Computed values

With HSE06+D3(BJ), we obtain for Cl on S's site with added H near the interface of amorphous HfO2 on monolayer MoS2 (1.3 Å into the monolayer MoS2 from interface 1) (remark: one site in one model; not checked against measurements) a binding energy (positive if bound) relative to interstitial H 0.2 Å into the amorphous HfO2 (Fermi level at the VBM of monolayer MoS2) of -0.12 eV and a binding energy (positive if bound) relative to interstitial H 0.2 Å into the amorphous HfO2 (Fermi level at mid-gap of monolayer MoS2) of -0.12 eV.
Calculations on the gas-phase reaction AlBr3 → AlBr2 + Br with a collision-limit estimate on r²SCAN-D4//PBE0-D3(BJ) (remark: not checked against measurements) yield an upper limit of log10 k∞ (k∞ in s⁻¹) at 200 °C of -26.9, an upper limit of log10 k∞ (k∞ in s⁻¹) at 300 °C of -19.2 and an upper limit of log10 k∞ (k∞ in s⁻¹) at 400 °C of -13.8.
Calculations on InAs (F-43m) with Y on 6.25% of the In sites (1.1×10²¹ cm⁻³) (periodic array of neutral dopants, at the undoped r2SCAN+rVV10 lattice, no spin-orbit coupling) with r2SCAN meta-GGA (remark: not checked against measurements) yield an energy shift of the top of the valence band on doping, with the cores of the host atoms lined up of -0.131 eV, an unfolded weight at the valence band edge E_v of 93 %, an Y-projected weight of the valence-band edge of 4.6 %, a ΔE_C on doping (host-core aligned) of 0.208 eV, a conduction-band-edge spectral weight after doping of 88 % and an Y-projected weight of the conduction-band edge of 1.3 %.
With HSE06 ΔSCF on r²SCAN geometries, we obtain for an In atom (with a share of the trapped electrons; neighbours O at 2.13, 2.15, 2.19, 2.22 and 2.46 Å; nearest metal Ga at 2.62 Å; 3.14 Å from the defect) at interstitial H (charge -1; as a hydroxyl; nearest metals Ga at 2.4 Å, Zn at 2.5 Å, In at 2.5 Å, Zn at 3.0 Å and In at 3.0 Å) in InGaZnO4 (amorphous, low density, 4.75 g/cm³) (remark: not checked against measurements; a learned potential made the glass; it may ionize in a larger cell; metals trap two of the electrons, and in HSE06 such forms are almost never as stable as charge +1; without the cell's charged background, about 0.2 eV higher per unit of positive charge) a ΔBE(In 3d) relative to the In mean in the defect-free film of -0.88 eV.
Calculations on hexagonal aluminium nitride (P63mc) (wurtzite-type, sheared along [-1-123] on (11-22) with the remaining stresses relaxed to zero) with r2SCAN meta-GGA yield a small-strain shear modulus of 141 GPa.
Calculations on an O vacancy with added 2 H near the interface of orthorhombic Hf0.5Zr0.5O2(100) on amorphous SiO2 (0.7 Å deep in the o-phase Hf0.5Zr0.5O2, relative to interface 1) with HSE06 hybrid DFT (remark: one site in one model; a metastable level; this method missed its lab check) yield a trap energy above the o-Hf0.5Zr0.5O2 valence band maximum, +2/+1 transition of 5.02 eV and a trap energy above the o-Hf0.5Zr0.5O2 valence band maximum, +1/0 transition of 3.62 eV.
Calculations on a 5-layer stack of WSe2 in AbA BcB CbC BaB AcA stacking (sites lettered from the bottom, anions in capitals) with optB86b-vdW (remark: not checked against measurements) yield a ΔV (electrostatic potential averaged over atomic sites, layer 2 − layer 1, counted from the bottom) of -40.3 mV, a ΔV (electrostatic potential averaged over atomic sites, layer 3 − layer 2, counted from the bottom) of -1.5 mV, a ΔV (electrostatic potential averaged over atomic sites, layer 4 − layer 3, counted from the bottom) of -50.2 mV and a ΔV (electrostatic potential averaged over atomic sites, layer 5 − layer 4, counted from the bottom) of -58.5 mV.
Calculations on orthorhombic Ge1 Mg1 Ni1 (Pnma) ((101) single crystal, transport along [010], fully diffuse surface scattering (p = 0)) with r²SCAN + a Boltzmann size-effect model (remark: not checked against measurements; its bulk resistivity comes from a calculation that missed its lab check) yield a line resistivity at 295 K (5 nm CD, aspect ratio 1) of 30.4 μΩ·cm, a line resistivity at 295 K (10 nm CD, aspect ratio 1) of 21.5 μΩ·cm and a line resistivity at 295 K (20 nm CD, aspect ratio 1) of 16.9 μΩ·cm.
With r2SCAN meta-GGA, we obtain for an In atom (neighbours O at 2.10, 2.12, 2.20, 2.35, 2.37 and 2.39 Å; nearest metal Zn at 3.06 Å; 5.04 Å from the defect) at interstitial H (charge 0; as H on metal; nearest metals Zn at 1.7 Å, Zn at 1.8 Å, Ga at 2.9 Å, In at 3.0 Å and Zn at 3.1 Å) in a-InGaZnO (In:Ga:Zn = 5:1:6) (remark: a learned potential made the glass; the structure isn't a minimum in HSE06; this method's Ga and In couplings were 30 to 70% too small in two measured radicals; the isotropic part lacks core polarization; this form is never the stable one in HSE06) a ¹¹⁵In hyperfine tensor average (A_xx + A_yy + A_zz)/3 of -53.2 MHz, a principal ¹¹⁵In hyperfine coupling constant of least magnitude of -51.9 MHz, a principal ¹¹⁵In hyperfine coupling constant of intermediate magnitude of -53.6 MHz and a strongest principal hyperfine coupling to the indium-115 nucleus of -54.2 MHz.
Calculations on diffusion of interstitial fluorine in cubic Al1 Mo3 (Pm-3n) (rate-limiting transition state for 3D diffusion, F with 3 Mo and 2 Al neighbors) with r2SCAN meta-GGA (remark: rough, from a coarse k-mesh) yield a defect relaxation volume of 11.3 Å3.
With r²SCAN+rVV10, we obtain for a surface Ru atom (bonded to O and 9 Ru, and to 2 C of the adsorbate; 0.9 Å below the adsorbate-free surface's top heavy atom) beside intact adsorbed RuCpEt(CO)2 on Ru(0001)-p(2×2)-O (θ = 1/4, hcp sites) (areal coverage of 0.99 per square nanometer) (remark: at best metastable, as a reacted form is lower) a ruthenium–oxygen bond length of 2.04 Å, a Ru-Ru bond length (min) of 2.65 Å, a longest Ru–Ru bond length of 2.85 Å, a closest Ru–C contact distance to the adsorbate of 2.21 Å and a largest Ru(surface)–C(adsorbate) bond distance of 2.23 Å.
With RPBE//rev-vdW-DF2, we obtain for the reaction Ir(cyclo[CCHCHCHCH])(CO)2* → Ir(CO)2* + cyclo[CCHCHCHCH]* on Ir(211) (remark: no saddle, and the path may rise further) an energy barrier of the proposed pathway from the adsorbed reactant of 0.39 eV.
Calculations on Ti(NH)F2/TiN(100) with mixed N/Ti termination with rev-vdW-DF2 yield a q_ads (Bader) of -0.41 e, a ΔWF on adsorption, 1.07 nm² per adsorbate of 0.62 eV and a harmonic ν_max of the adsorbate of 3436 cm-1.
Calculations on the reaction O-H* + HfCl4 → O-HfCl3* + HCl at a full inhibitor layer of trimethoxy(propyl)silane (bound by Si(nPr)(OMe)3 + H* → SiC5H13O2* + CH4O; 2.5 per nm²) on a-HfO2 (6.7 OH/nm²) (1.19 nm² supercell, gas pressure 10 Pa) with transition-state theory on r²SCAN+rVV10 (remark: not checked against measurements; from a constrained structure, not a true saddle; one patch of a glass that a learned potential made; the true top may be higher; with estimated vibrations) yield a log10 A (s⁻¹), reaction from the adsorbed state, 250 °C of 13.1 and a log10 of the surface reaction rate constant relative to the adsorbed state, k in s⁻¹, T = 250 °C of -1.8.
Calculations on the gas-phase dissociative electron attachment e⁻ + SnCl(NH2) → Sn(NH2)⁻ + Cl with r²SCAN-D4//ωB97X-D3(BJ) (remark: not checked against measurements) yield a thermochemical onset at 0 K of 3.45 eV.
Calculations on interstitial aluminum (Al_i) in cubic Al1 Sc1 (Pm-3m) with RPBE + dilute-defect thermodynamics (remark: not checked against measurements; a host atom left its site as it relaxed; may not be converged with the cell's size; may depend on the cell's size) yield an E_f,eff (low T, stoichiometric composition) of 3.27 eV.
With CCSD(T)//PBE0-D3(BJ), we obtain for the gas-phase reaction ZrCl4 + HF → ZrFCl3 + HCl (remark: not checked against measurements) an enthalpy change of the reaction at 298 K of -18.1 kJ/mol.
With ωB97X-D3(BJ), we obtain for gaseous MgMe(NH2) (name: amido(methyl)magnesium) a Hirshfeld charge q(Mg) of 0.68 e, a Hirshfeld fragment charge of the CH3 ligand of -0.32 e and an amido ligand charge (Hirshfeld) of -0.36 e.
With HSE06 hybrid DFT, we obtain for gallium-doped wurtzite Al0.67Sc0.33N (8.33% of cation sites) (stress-free, Al28Sc16Ga4N48 SQS supercell, one configuration) a c-axis longitudinal acoustic velocity with piezoelectric stiffening of 8.54 km s⁻¹.
Calculations on polar orthorhombic (Pca21) ZrO2 with Gd on 6.25% of the cation sites, Sc on 6.25% of the cation sites and compensating vacancies on 3.12% of the O sites (stress-free, one quasi-random Zr28Gd2Sc2O62 cell, lowest unconstrained path found for polarization reversal in 32 formula units) with HSE06 on r²SCAN+rVV10 geometries (remark: a more distorted form of the stress-free polar phase is lower; 4f levels left out) yield a calculated energy band gap (at the transition state) of 5.2 eV.
With optB88-vdW//rev-vdW-DF2, we obtain for the reaction Rh(cyclo[CCHCHCHCH])(C2H4)2* → Rh(C2H4)2* + cyclo[CCHCHCHCH]* on Al/Rh-terminated RhAl(110) (remark: the same calculation in rev-vdW-DF2 missed its lab check) an energy barrier for the surface reaction from the adsorbed initial state of 0.38 eV.
Calculations on a Hf atom (in C7H11HfN; bonded to N and 5 C, and to 2 O of the surface) of the adsorbed product of the step O-H* + O-Hf(C5H5)(NMe2)2* → (O)2Hf(C5H5)(NMe2)* + HNMe2 (earlier: HfCp(NMe2)3 binds at O-H and loses NMe2 as HNMe2) on a-SiO2 (4.1 OH/nm²) (areal coverage of 0.69 per square nanometer) with HSE06 ΔSCF on r²SCAN+rVV10 geometries (remark: not checked against measurements; one small patch, and a learned potential made the glass; the surface is metastable, as it has a lower form; the product may have lower forms; less sure for a transition metal in a compound) yield a Hf 4f7/2 BE shift vs. Hf bound to 3 N and 5 C in CpHf(NMe2)3 vapor of 2.02 eV.
Calculations on a surface Al atom (bonded to 9 Al, and to Ti of the adsorbate; level with the adsorbate-free surface's top heavy atom; one of 2 alike) beside intact adsorbed TiCl4 on pristine Al(111) (areal coverage of 0.91 per square nanometer) with r²SCAN on r²SCAN+rVV10 geometries yield a Bader effective charge of aluminum in the ground state of -0.02 e and a net Bader charge of the core-ionized aluminum atom, core-hole charge included of -1.50 e.
Calculations on wurtzite AlN with Sc on 29.2% of the cation sites (stress-free, one quasi-random Al34Sc14N48 cell, uniform polarization reversal through the layered hexagonal structure) with r2SCAN meta-GGA yield a ½ΔP on switching, c-axis component of 114.8 μC/cm2.
Calculations on a tantalum substitutional (Ta_Si) in elemental silicon (charge 0, spin 1/2, about D2d symmetry, nucleus: Si with 3 Si at 2.35 Å and 1 Ta at 2.51 Å, 2.51 Å from the atom with the most spin, mean of 4 alike) with DD-PBE0 on HSE06 geometries (remark: the isotropic part lacks core polarization) yield an isotropic hyperfine interaction with the ²⁹Si nucleus of 24.6 MHz and an axial component b of the ²⁹Si hyperfine tensor (A∥ = a + 2b) of 0.70 MHz.
With DFT (PBEsol), we obtain for Ba2Pd5Ge4 (Cmce) (r2SCAN structure, axes c < a < b) a ⟨v_F⟩ of 3.94 ×10⁵ m/s.
Calculations on the aqueous conversion of [CrCl2(OH)3(H2O)]²⁻ (octahedral, quartet) to [CrCl2(OH)3]²⁻ (square pyramidal, quartet) (mass-balanced with liquid-phase water) with ωB97M-V/SMD//B3LYP-D4 with no outer waters (remark: not checked against measurements) yield a standard free energy change ΔG° at 25 °C of 14.7 kJ/mol.
With B3LYP-D4/C-PCM, we obtain for the second transition state for Ge–O bond cleavage in Ge(OH)3-OGeH3 (GeO2 cluster model) by H3PO4 in aqueous solution (3 further explicit waters, etchant at 1 mol/L, associative path; at this point: H transfer) a Ge–O distance to the leaving group of 1.846 Å and an imaginary frequency magnitude of 644 cm-1.
With B2GP-PLYP-D3(BJ)//ωB97X-D3(BJ), we obtain for the gas-phase dissociative electron attachment e⁻ + GeMe2F2 → GeMeF2 + CH3⁻ (remark: not checked against measurements) a thermochemical onset at 0 K of 3.53 eV.
Calculations on the nitrogen vacancy (V_N) in beta-trisilicon tetranitride (charge +2, spin 1/2, on the N site with 3 Si at a mean 1.73 Å, about Cs symmetry, nucleus: Si with 3 N at 1.68 Å, 3.49 Å from the atom with the most spin) with HSE06 hybrid DFT (remark: this charge is never the stable one; the isotropic part lacks core polarization) yield an eigenvalue of A(²⁹Si) closest to zero of -73.1 MHz, an intermediate-magnitude principal value of the ²⁹Si hyperfine tensor of -73.4 MHz and a silicon-29 hyperfine interaction along the principal axis of strongest coupling of -114 MHz.
With r2SCAN meta-GGA, we obtain for antisite molybdenum on the silicon sublattice (Mo_Si) in tetragonal pentamolybdenum trisilicide (I4/mcm) (Si 4a site) a defect relaxation volume (192-site supercell) of 7.4 Å3, a separation between the defect atom and its nearest Si neighbour of 2.49 Å and a Bader net charge of the molybdenum atom forming the defect of -0.02 e.
Calculations on interstitial Pd in B-Ta2O5 (C2/c) (with the pure elements as reservoirs) with HSE06 hybrid DFT (remark: a lower state may be missing; a hybrid suits this metal reservoir poorly; not checked against measurements) yield an energy of defect formation with the Fermi level at the gap centre of 1.73 eV, a thermodynamically stable charge state at E_F = E_VBM + E_g/2 of 2 e, a defect formation energy of the +4 charge state for E_F at the valence band edge of -6.90 eV, a defect formation energy of the +3 charge state for E_F at the valence band edge of -5.09 eV, a defect formation energy of the +2 charge state for E_F at the valence band edge of -3.03 eV and a defect formation energy of the +1 charge state for E_F at the valence band edge of -0.38 eV.